C6H15ClN2O (space group P2_1) / r2SCAN+rVV10 / incompressibility 14 GPa